First-principles data

Calculations on the reaction Ru(EtCp)(dmpd)* → Ru(EtCp)* + dmpd* on Ru(10-15) precovered with 5.9 CO per nm² (1.69 nm² cell, dmpd: 2,4-dimethylpentadienyl) with harmonic transition-state theory on RPBE//rev-vdW-DF2 (remark: the barrier may be too high, as the path starts above the reactants' lowest state; any barrier to entering the layer is left out; only an estimate, as no saddle converged; may be too fast, as any rise to the separated fragments isn't counted) yield a log10 of the reaction probability per collision from the gas (300 °C, if the layer doesn't block it) of -13.3.
With harmonic transition-state theory on optB88-vdW//rev-vdW-DF2, we obtain for the dissociation of adsorbed HCHO into adsorbed HCO and H on Mo(110) with 1.7 preadsorbed ethylbenzene molecules per nm² (1.75 nm² cell, PhEt: ethylbenzene) (remark: the same calculation in rev-vdW-DF2 missed its lab check on clean surfaces' barriers; the search may have missed a lower arrangement of the layer; any barrier to entering the layer is left out) a log10 of the reaction probability per collision from the gas (300 °C, if the layer doesn't block it) of 0.0.